At the GGA-PBEsol level, PbAl2ZrO6 (P4/mmm, #123) shows a ΔH_f of -2.6 eV/atom.